Computed values

bare ruthenium(0001), reaction Hf(NEtMe)4 → Hf(NEtMe)3* + NEtMe* (Hf(NEtMe)4 = tetrakis(ethylmethylamido)hafnium) at a full inhibitor layer of 3-hexyne (bound by hexyne → C6H9* + ½ H2; 3.2 per nm²), 1.57 nm² cell, gas at 10 Pa
functional: transition-state theory on r2SCAN+rVV10
remark: not checked against measurements; from a constrained structure, not a true saddle; the final products' energy is unknown; the inhibitors move aside, over an unknown barrier; with estimated vibrations
log10(r_net / s⁻¹) per site at 150 °C, competing reactions neglected: -51.2
log10(r_net / s⁻¹) per site at 250 °C, competing reactions neglected: -42.7
log10(r_net / s⁻¹) per site at 350 °C, competing reactions neglected: -37.0

bare Cu(111), ordered monolayer of the carboxylic acid C9H18O2 (R-COOH → RCOO* + ½ H2, R = octyl), 5.21 molecules per nm², 2 per cell
functional: rev-vdW-DF2
remark: this kind of calculation missed its lab check; such tilts were far too large
tail tilt ⟨θ⟩ from the surface normal: 24.5 degrees

symmetrical tilt grain boundary (22-43)[1-100] in hcp hafnium
functional: PBEsol
remark: not checked against measurements
interfacial work of separation: 3.45 J/m²

(0001)-oriented α-Al2O3 with its surface hydroxylated to 15.3 bridging OH per nm², O atom (in Cl2HHfO; bonded to H and Hf; accepting an H bond from O) of the adsorbed product of the step O-HfCl3* + H2O → O-HfCl2(OH)* + HCl (earlier: HfCl4 binds at O-H and loses Cl as HCl), coverage 0.73 per nm²
functional: HSE06 ΔSCF on r2SCAN+rVV10 geometries
remark: not checked against measurements; the product may have lower forms
O 1s core-level shift with respect to O bound to 2 H atoms in gaseous H2O: -4.15 eV

substitutional molybdenum on an ruthenium site in a-Ru50Ti50, mean over sites
functional: r2SCAN
remark: not checked against measurements; a learned potential made the glass
energy of substitution with Mo and Ru chemical potentials taken from the bulk elements: 0.94 eV

isolated Ge⁰–Tc⁰ atom pair, lowest electronic state found, spin-unrestricted
functional: scalar-relativistic MP2
remark: unlike r2SCAN's
net unpaired electron count at an internuclear distance of 1.8 Å: 1

SiH3F adsorbate on Mo5Si3(110), Si-terminated
functional: optB88-vdW//rev-vdW-DF2
remark: the same calculation in rev-vdW-DF2 missed its lab check
adsorption energy E_ads (negative = bound): -1.13 eV
formation energy (gas-phase references: HF, SiH4, H2): -2.29 eV

monoclinic AuAl in P21/m, Cl in an interstitial position, cell with β = 92°
functional: RPBE
remark: not checked against measurements; a host atom left its site as it relaxed; may depend on the cell's size
E_f − E_f,min for Cl sites, Au-rich limit bounded by zero native defect formation energy: 1.27 eV
E_f − E_f,min for Cl sites, Al-rich limit bounded by zero native defect formation energy: 2.13 eV
relative formation energy of Cl (most stable site = 0) at chemical potentials midway between the two limits: 1.70 eV

aqueous half-reaction [MoO2F4]²⁻ + e⁻ ⇌ [MoO2F4]³⁻
functional: r2SCAN-D4/SMD//B3LYP-D4 with 12 explicit outer waters
remark: the method's mean absolute error on like measurements is 0.30 V
standard reduction potential E° versus the standard hydrogen electrode: -0.71 V

cubic elemental silicon in Fd-3m, under a constant hydrostatic pressure of 8 GPa, in tension along [100], other stresses relaxed, stress and strain counted from the hydrostatic state
functional: r2SCAN
volume change at 1% tensile strain: 0.4 %
volume change at 2.5% tensile strain: 0.9 %
volume change at 5% tensile strain: 1.9 %
volume change at 7.5% tensile strain: 3.0 %
volume change at 10% tensile strain: 4.1 %
volume change at 12.5% tensile strain: 5.3 %

monoclinic indium gallium zinc oxide in P2/m, defect pair of a Li dopant on a Zn site and a Si dopant on a Ga site, Ga and Zn ordered in rows, charge 0, C1 symmetry, local vibrational mode: the 2nd highest of 4
functional: RPBE at r2SCAN's lattice
remark: its lab check passed, but had no case like this
harmonic frequency ω: 850 cm^-1

SiHF* → SiH* + F* on Mo(111)
functional: optB88-vdW//rev-vdW-DF2
remark: not checked against measurements
reaction energy at infinite separation of the adsorbed species: -0.35 eV

monoclinic ZrO2, space group P21/c, doped with strontium (3.12% of cation sites) and containing 1.56% compensating oxygen vacancies, clamped to the polar phase's (001) plane at 0% biaxial strain, in its own lowest orientation, one quasi-random Zr31SrO63 cell
functional: PBEsol
remark: not checked against measurements
average low-frequency dielectric constant at constant strain: 20.7
ε⊥ at constant strain (long axis ∥ film normal, twofold axis in the film plane): 17.3
mean optical dielectric constant: 5.26
smallest principal value of εr^S (static): 17.0
second-largest principal static permittivity at constant strain: 22.3
maximum principal value of the clamped static dielectric tensor (constant strain): 22.8

HBr-adsorbed anatase TiO2(101) (1.7 HBr/nm², initially bare), removal of one surface atom as H2O(g), 1.16 nm² cell
functional: rev-vdW-DF2//r2SCAN+rVV10
remark: not checked against measurements; an upper bound
E_rem, lowest value among the sites found, any ligands sourced from the surface: 1.95 eV

CH2NC(CH3)NC adsorbed on Rh(111)
functional: optB88-vdW//rev-vdW-DF2
remark: the same calculation in rev-vdW-DF2 missed its lab check
formation energy (gas-phase references: CH4, NH3, H2): 4.19 eV

B20 PtAl in P213, r2SCAN structure
functional: r2SCAN with spin–orbit coupling + Boltzmann transport with a constant mean free path
remark: the same calculation in r2SCAN missed its lab check
apparent charge-carrier density from the modulus of the mean Hall constant at 295 K: 0.331 ×10²² cm⁻³
ratio of Hall mobility to mean free path (in nm) at 295 K: 4.81 cm2/V·s

3C-SiC in F-43m, Cu on Si's site, in its lowest form at each charge
functional: HSE06
remark: the spin is unsure; not checked against measurements
acceptor level (0/1−) above Ev: 1.38 eV
pressure coefficient of ε(0/-1) − EV: 3 meV/GPa
pressure coefficient of the (0/-1) transition level relative to the conduction band, as depth below the CBM: -6 meV/GPa

hydrogenated amorphous SiC with 42 atomic percent hydrogen (simulated as Si40C44H60), reaction Si-Si + H2 → Si-H + H-Si of one molecule with one Si-Si bond, at one 2.49 Å bond picked for a low product, with the attacked Si bonded to 3 C and 1 Si, and the leaving Si to 1 H, 2 C and 1 Si at angles of 96°, 107° and 119° to the bond
functional: PBE0-D3(BJ) on r2SCAN+rVV10 geometries
remark: barely checked against measurements; the glass is a bond-switching model; other bonds change too; probably about 0.2 eV too low, to judge by coupled cluster on molecules
transition-state energy relative to the gas-phase molecule and pristine glass: 1.90 eV
ΔE‡ relative to the molecule's lowest minimum beside the bond: 0.94 eV

bare TiN(100), inhibitor layer of ethanol (bound by EtOH → C2H5O* + ½ H2), 1.78 nm² cell
functional: rev-vdW-DF2//r2SCAN+rVV10
remark: r2SCAN+rVV10 missed its lab check on layers' densities and losses
ΔE_rxn per added molecule, 4.5 → 5.6 nm⁻²: -1.44 eV
ΔE_rxn per added molecule, 5.6 → 6.2 nm⁻²: -0.78 eV
ΔE_rxn per added molecule, 6.2 → 6.7 nm⁻²: -1.16 eV

orthorhombic iridium monosilicide in Pnma, isolated 0.83 nm thick (100) slab, 9 atomic layers, both faces Si-terminated and cut 1.00 Å above the next Ir layer, 300 K, current along [010]
functional: RPBE on rescaled r2SCAN geometries
remark: not checked against measurements
ballistic-limit G/W (chemical potential shift Δμ = -0.2 eV): 7.44 G₀/nm
ballistic-limit G/W (chemical potential shift Δμ = -0.1 eV): 6.69 G₀/nm
ballistic-limit G/W (chemical potential shift Δμ = +0.1 eV): 5.94 G₀/nm
ballistic-limit G/W (chemical potential shift Δμ = +0.2 eV): 5.77 G₀/nm

the gas-phase reaction SiH2I2 → SiI2 + H2
functional: transition-state theory on CCSD(T)//PBE0-D3(BJ) with Lindemann falloff
remark: the same calculation in ωB97M-V missed its lab check on main-group rates
log10 of the rate constant in s⁻¹ at 300 °C in 100 Pa of N2: -10.8

clean GaN(10-10), reaction In(CH3)3(g) → In(CH3)2* + CH3* (dissociative adsorption; In(CH3)2 goes to the N atom and CH3 to the Ga atom) at two bonded surface atoms (bare Ga and bare N), 1.32 nm² cell
functional: r2SCAN+rVV10
zero-point energy correction to the adsorption energy before reaction: 0.05 eV
zero-point correction to ΔE_rxn, from the separated reactants to the product: 0.08 eV

amorphous SiO2 with 4.1 OH/nm², pinacolborane adsorbed, 1.45 nm² cell
functional: ωB97M-V//r2SCAN+rVV10
remark: not checked against measurements; one patch of a glass that a learned potential made; the slab has a lower form
molecular adsorption energy, E(surface + molecule) − E(surface) − E(molecule): -1.03 eV

amorphous Si3N4 substrate covered with NH2 at 4.3 per nm² and NH at 4.3 per nm², etch step (*N)SiF3 + HF(g) + HF(g) → *NH + HF(g) + SiF4(g) (HF breaking the last Si-N back bond, with a second HF as the proton's relay; once the site has reacted with 2 HF; the site also has a dative bond to *NH2), at the Si that starts bonded to F at 1.61, F at 1.61, F at 1.63, N at 1.73 and N at 2.15 Å, whose 1.73 Å bond breaks, 1.16 nm² cell
functional: r2SCAN+rVV10
remark: its edge-sharing tetrahedra may be unusually reactive; one patch of a glass that a learned potential made; one site of one small amorphous model; the surface is metastable, as it has a lower form
highest occupied energy level of the slab relative to vacuum after the reaction step and removal of any gaseous product: -4.64 eV
vacuum-aligned lowest unoccupied level of the product slab, free of gaseous products: -0.78 eV
outward surface dipole change per cell from before to after the step, with any gas-phase product removed: 0.18 e Å

initially bare cubic TaN(100) with 5.2 N per nm² removed and 3 Cl put in place of each, 0.77 nm² cell
functional: r2SCAN+rVV10
remark: a rebuilt layer, which a real surface needn't reach; from a provisional projection; r2SCAN+rVV10's magnetism here may be an artefact; the slab may be too thin; the starting surface has a lower form
bond-averaged ICOHP before surface treatment for the retained back bonds to nitrogen of a raised surface tantalum atom binding 1 added Cl: -3.19 eV
mean ICOHP of unbroken Ta–N backbonds after surface modification (lifted surface Ta bound to 1 added Cl): -4.21 eV

reaction Al(MeCp)(CH3)* → Al(CH3)* + (MeCp)* on Al/Sc-terminated Al3Sc(111)
functional: harmonic transition-state theory on RPBE//rev-vdW-DF2
remark: the saddle has no imaginary mode on a rigid slab
log10(kf/s⁻¹) at 200 °C: 13.0
log10(kf/s⁻¹) at 300 °C: 13.1
log10(kf/s⁻¹) at 400 °C: 13.1
300 °C reverse rate constant per site at unit coverages, log10(k/s⁻¹): 4.9

2H-molybdenum(IV) selenide in P63/mmc, Cu in an interstitial position
functional: HSE06
r_min(Cu–Se), charge state q = +1: 2.28 Å
r_min(Cu–Se), charge state q = 0: 2.27 Å

the reaction N(CH3)2* → CH3NCH2* + H* on Al-terminated RuAl(100)
functional: optB88-vdW//rev-vdW-DF2
remark: the same calculation in rev-vdW-DF2 missed its lab check
barrier height from the adsorbed reactant to the transition state: 1.17 eV

a free-standing (111) film of 5 cation layers cut from polar orthorhombic (Pca21) HfO2, polar axis c, with 1 × (F⁻ added on the positive face and H⁺ added on the negative face) per 45 Å² cell
functional: LDA on r2SCAN+rVV10 geometries
remark: not checked against measurements; sensitive to the arrangement of H
vacuum-level shift on going from the negatively to the positively polarised face: 1.36 eV

AlCl3 adsorbed on a-Si2N2O (1.7 NH2 nm⁻², 3.4 OH nm⁻², 3.4 NH nm⁻²), coverage 0.85 per nm², intact
functional: r2SCAN+rVV10
remark: one small patch, and a learned potential made the glass; the surface is metastable, as it has a lower form; a bond of the surface opens
total Bader charge summed over the adsorbate atoms, net of nuclear charge: -0.01 e
ΔE_vac on adsorption: 1.66 eV

P_Zr defect 4.3 Å beneath the Si-terminated (021) surface of ZrSi2, axes c < a < b, P relaxes off the site
functional: RPBE on rescaled rev-vdW-DF2 geometries
remark: the same calculation in rev-vdW-DF2 missed its lab check on pure metals
E_form(P_Zr) with respect to PH3(g) − 3/2 H2(g) and solid Zr: 4.27 eV

amorphous indium-gallium oxide (1:5 In:Ga), Ga atom (bonded to 5 O at 1.91 to 2.02 Å), defect-free, quenched sample 2
functional: HSE06 on r2SCAN geometries
remark: such values missed their lab check; a learned potential made the glass
⁷¹Ga NMR quadrupolar coupling parameter C_Q: 15.4 MHz